AlN(10-10) + 13.0 H/nm² (adsorbed on the bare surface), 0.93 nm^2 surface supercell | r2SCAN+rVV10 (remark: from a provisional projection) | mean ICOHP for H-Al pairs where the added H binds to 1 Al: -5.65 eV | ICOBI_avg (H–Al) for added H with 1 H–Al bonds: 0.83
antipolar orthorhombic Pbca ZrO₂ with cation fractions of 6.25% lutetium and 6.25% niobium, relaxed lattice parameters and positions (zero stress), one Zr₂₈Lu₂Nb₂O₆₄ SQS, no configurational averaging | HSE06 on r2SCAN+rVV10 geometries (remark: not checked against measurements) | ΔE relative to the polar Pca2_1 phase: -6.1 meV per formula unit
amorphous InGaZnO4 (cooled at 3 K/ps), In atom (with a share of the trapped electrons; neighbours O at 2.13, 2.21, 2.24, 2.27 and 2.47 Å; nearest metal In at 2.84 Å; 5.51 Å from the defect) at an O vacancy holding one H (charge -1; as H on metal; the missing O was bonded to 1 In, 1 Ga and 2 Zn; nearest metals Zn at 1.6 Å, Zn at 1.9 Å, Ga at 2.2 Å, In at 2.6 Å and Ga at 3.0 Å) | DFT (r2SCAN) (remark: not checked against measurements; a learned potential made the glass; metals trap two of the electrons, and in HSE06 such forms are almost never as stable as charge +1; without the cell's charged background, about 0.2 eV higher per unit of positive charge; with the core hole its sign may differ) | In 1s BE shift (initial state only) vs. mean In BE of the defect-free film: -0.03 eV | initial-state In 1s core-level shift (CLS) from the same atom's binding energy in the pristine structure: -0.15 eV
the reaction Ti(CH3CH(CH3)O)4(NH2)* → Ti(CH3CH(CH3)O)3(NH2)* + CH3CH(CH3)O* on N/Ti-terminated TiN(100) | RPBE//rev-vdW-DF2 | E_TS − E_IS, with the adsorbed reactant as initial state: 1.04 eV
Si₃₂P₄O₇₄ model of phosphosilicate glass with one phosphorus atom per eight silicon atoms, reaction P=O + H2O → P(OH)-OH of one molecule with one P=O bond, at one 1.46 Å bond picked as typical, with the attacked P bonded to 4 O, and the double bond's O to 1 P | r2SCAN+rVV10 (remark: barely checked against measurements; the glass is a bond-switching model; probably about 0.2 eV too low, to judge by coupled cluster on molecules) | transition-state energy relative to the gas-phase molecule and pristine glass: 1.02 eV | E_a (from the molecule's lowest state next to the bond): 1.63 eV
4H-SiC, Tiᵢ center, 4H polytype, charge 0, spin 1, about Cs symmetry, nucleus: C with 4 Si at 1.83 to 1.98 Å and 1 Ti at 2.13 Å, 2.13 Å from the atom with the most spin | r2SCAN on HSE06 geometries (remark: the ground state is unsure; in a test radical the isotropic part was over 25% off the all-electron value) | ¹³C Fermi contact term a: -0.15 MHz | b(¹³C) (where A∥ = a + 2b): -1.98 MHz
MoO₂F on the (321) surface of molybdenum | optB88-vdW//rev-vdW-DF2 (remark: the same calculation in rev-vdW-DF2 missed its lab check on binding energies) | free energy of adsorption with harmonic vibrational contributions at 200 °C and 10 Pa: -4.66 eV | free energy of adsorption with harmonic vibrational contributions at 300 °C and 10 Pa: -4.36 eV | free energy of adsorption with harmonic vibrational contributions at 400 °C and 10 Pa: -4.07 eV
monoclinic (P21/c) Hf0.5Zr0.5O2 with Mn on 9.38% of the cation sites and compensating vacancies on 4.69% of the O sites, stress-free, one quasi-random Zr15Hf14Mn3O61 cell | HSE06 on r2SCAN+rVV10 geometries (remark: not checked against measurements) | calculated bandgap (counting any defect levels): 3.3 eV
the gas-phase ion-pair formation e⁻ + ZnEt(OSiMe3) → Zn(OSiMe3)⁻ + C2H5⁺ + e⁻ | PBE0-D3(BJ)//ωB97X-D3(BJ) (remark: not checked against measurements) | thermodynamic threshold energy at 0 K: 9.19 eV
α-cristobalite SiO₂(101) surface with 4.9 single silanol groups per nm², band of the Si-O stretch of OH bonded to Si (mixed with the motion of the slab's own bonds; 2 modes per cell) at the reacting site after the step O-MoCl4* + H2O → O-MoCl3(OH)* + HCl (earlier: MoCl5 binds at O-H and loses Cl as HCl), supercell cross-section 1.6 nm² | rev-vdW-DF2 (remark: not checked against measurements; the product may have lower forms) | integrated IR absorption intensity per cell, polarised along the surface normal: 35 km/mol
Ru₅Si₃ (Pbam) | rev-vdW-DF2 | maximum phonon frequency without LO-TO splitting: 412 1/cm | ZPE: 0.041 eV per atom | lattice vibrational entropy at T = 298 K per mol of formula units: 219.5 J/(mol K)
organosilicate glass (SiCOH) with one methyl group to three Si (modelled as Si30C10O55H30), reaction Si-O + H2 → Si-H + H-O of one molecule with one Si-O bond, mean over 3 typical bonds | r2SCAN+rVV10 (remark: this method missed its lab check on reaction energies; the glass is a bond-switching model) | product-state energy with the free molecule plus empty glass as the zero of energy (negative = more stable): 1.40 eV
Ru(0001) surface with a 1/4 ML p(2×2) oxygen adlayer in hcp hollow sites, C atom (in C14H17Ru; bonded to 3 C and Ru; one of 2 alike) of the adsorbed product of the step Ru(EtCp)2 → C14H17Ru* + H* (Ru(EtCp)2 dissociates at a C-H bond of an ethyl's CH3), 0.99 nm⁻² coverage | r2SCAN on r2SCAN+rVV10 geometries (remark: the product may have lower forms; the hole is probably overscreened in this small cell) | final-state partial charge on C from Bader analysis, including the charge of the core hole: -1.19 e | adsorbate's uptake of Bader electrons in response to core ionisation (overstates the charge transfer): 0.53
clean monoclinic HfO₂(-111) surface, one impact of a neutral 50 eV Ar atom, incident along the normal, on a line that passes 0.83 Å from O 1.0 Å below the top and 1.46 Å from Hf 1.5 Å below the top, slab at 0 K | RPBE on r2SCAN geometries (remark: not checked against measurements; one trajectory, not a mean) | net energy change of the relaxed slab plus any departed species at rest, relative to the pristine slab and the free projectile: 1.13 eV
the L12 Al3Sc(111) / 3.5 C atoms per nm² / L12 Al3Sc(111) junction, listed from the bottom up, close-packed rows parallel, the two leads aligned | DFT (PBEsol) (remark: the same calculation in r2SCAN missed its lab check; an idealized interface; a lower structure may exist) | work of separation along the weakest cleavage plane: 2.56 J/m2
hafnon (HfSiO₄), Al_Hf center, chemical potentials referenced to the elemental phases | rev-vdW-DF2 with HSE06 band edges (remark: not checked against measurements) | energy of defect formation with the Fermi level at the gap centre: 3.60 eV | thermodynamically stable charge state at E_F = E_VBM + E_g/2: -1 e
Ag₂CaGe₂ (I4/mmm), J ⟂ [1-10] within the (110) surface plane, single crystal, Fuchs-Sondheimer-type diffuse surfaces with p = 0 | r2SCAN + a Boltzmann size-effect model (remark: not checked against measurements; its bulk resistivity comes from a calculation that missed its lab check) | thin-film resistivity at 295 K and 5 nm thickness: 19.8 micro-ohm cm | thin-film resistivity at 295 K and 10 nm thickness: 14.3 micro-ohm cm | thin-film resistivity at 295 K and 20 nm thickness: 11.3 micro-ohm cm
B-Ta2O5 (C2/c), Pt on Ta's site | DFT (r2SCAN) (remark: the spin is unsure) | unpaired electron number in the q = +3 state: 2 | unpaired electron number in the q = +2 state: 3 | unpaired electron number in the q = +1 state: 2 | unpaired electron number in the q = 0 state: 1 | unpaired electron number in the q = -1 state: 0.0 | unpaired electron number in the q = -2 state: 1
Si(001)-2×1 with all other surface sites capped by H, band of the symmetric Si-H stretch of SiH3 bonded to Si (one mode per cell) at the reacting site after the step Si2H6(g) → SiH3* + SiH3* (at the two atoms of one dimer (bare Si and bare Ge)), supercell cross-section 2.4 nm² | rev-vdW-DF2 (remark: the product may have lower forms) | average length of the stretching bonds: 1.498 Å
elementary step Al(CH₃)₂Cl₂* + TaCl₄* → Ta(CH₃)Cl₄* + Al(CH₃)Cl₂* on Al-terminated Al₃Ta(110) | rev-vdW-DF2 (remark: the saddle is only one stage's, and another may be higher; DFT didn't follow the whole path; further bonds break past the saddle) | Al-C bond length in the transition state (breaking bond): 3.35 Å | length of the forming C-Ta bond in the transition state: 2.27 Å | ν_imag of the transition state (magnitude, slab frozen): 27 1/cm | net charge on the adsorbate at the saddle point (Bader partitioning): -2.23 e | ZPE(TS) − ZPE(reactant state): 0.03 eV
ordered Hf₀.₅Zr₀.₅O₂ (P-1), H_O center, at the 2i position of the ordered alloy, a site surrounded by 1 Hf, 2 Zr and 1 O atoms at 2.20 Å on average | DFT (r2SCAN) | d_min(H–Zr), q = 0: 2.09 Å | displacement of H from the lattice site in charge state 0: 0.10 Å | d_min(H–Hf), q = -1: 2.02 Å | displacement of H from the lattice site in charge state -1: 0.47 Å
the reaction Si3H8* → SiH3SiHSiH3* + H* on Si-terminated C54-TiSi2(111) precovered with 8.8 Si per nm², 1.36 nm² cell | RPBE//rev-vdW-DF2 | reverse reaction barrier with respect to separately adsorbed products: 1.53 eV | saddle-point energy with respect to the gaseous reactant: 1.24 eV
OCHNCH(O)CO on the (111) surface of copper | rev-vdW-DF2 (remark: some starts fell apart, so it may be short-lived) | shortest C–Cu bond length between adsorbate and surface: 2.04 Å | shortest O–Cu bond length between adsorbate and surface: 1.99 Å | shortest N–Cu bond length between adsorbate and surface: 1.93 Å | longest O-C bond length in the adsorbate: 1.37 Å | C–C bond length in the adsorbate: 1.64 Å | C–H bond distance in the adsorbate: 1.11 Å
two layers of pseudomorphic Pd on W(110) | r2SCAN+rVV10 (remark: the added element's arrangement is assumed) | work function: 5.3 eV
Y,Sc-codoped polar orthorhombic (Pca2_1) HfO₂ with Y on 3.12% and Sc on 3.12% of the cation sites and compensating vacancies on 1.56% of the O sites, stress-free, one Hf₃₀YScO₆₃ SQS, monodomain, 1 = long axis, 3 = polarization direction with fluorite as the nonpolar reference | r2SCAN+rVV10 (remark: not checked against measurements) | elastic stiffness constant C44: 92 GPa | elastic stiffness constant C55: 90 GPa | elastic stiffness constant C66: 128 GPa
gaseous WOBr2, name: dibromooxotungsten | binary-encounter-Bethe (BEB) theory on Hartree-Fock orbitals with an ωB97M-V threshold (remark: not checked against measurements; Hartree-Fock's electronic state may differ from DFT's; a ground state's spin is unsure) | total electron-impact ionization cross section at 70 eV: 12.7 Å² | total electron-impact ionization cross section at 100 eV: 12.3 Å² | total electron-impact ionization cross section at 200 eV: 9.64 Å² | total electron-impact ionization cross section at 500 eV: 5.63 Å² | total electron-impact ionization cross section at 1000 eV: 3.41 Å²
gas-phase dissociative electron attachment e⁻ + SnH2(OMe) → SnH(OMe) + H⁻ | r2SCAN-D4//ωB97X-D3(BJ) (remark: not checked against measurements) | thermodynamic threshold energy at 0 K: 0.91 eV
gas-phase dissociation Si(OMe)2(OiPr)⁻ → Si(OMe)2 + OiPr⁻ | ωB97M-V//ωB97X-D3(BJ) (remark: not checked against measurements) | dissociation energy D_0: 2.55 eV
H-terminated Si(001)-(2×1), reaction BH3(g) + H* → BH2* + H2(g) (exchange with a surface group; the two bonds swap partners) at a surface Ge atom next to Ge, periodic surface cell, 2.36 nm² | r2SCAN+rVV10 | change in zero-point energy from the separated reactants to the separated products: -0.07 eV
CH₃C(C)CH₃ on the (111) surface of nickel | rev-vdW-DF2 | shortest C–Ni bond length between adsorbate and surface: 1.85 Å | d_max(C-C) within the adsorbate: 1.51 Å
gas-phase reaction GaMe2(O2CH) → GaHMe2 + CO2 | PBE0-D3(BJ) | magnitude of the imaginary frequency at the transition state: 514 1/cm | breaking C-H bond length in the transition state: 1.632 Å | breaking Ga-O bond length in the transition state: 2.184 Å | Ga-H distance of the forming bond at the TS: 1.677 Å
Σ43 (335)[1-10] symmetric tilt grain boundary in diamond-cubic Ge | DFT (r2SCAN) (remark: not checked against measurements; may depend on the cell's size) | reversible work of separation into plain, relaxed crystal faces: 2.03 J/m2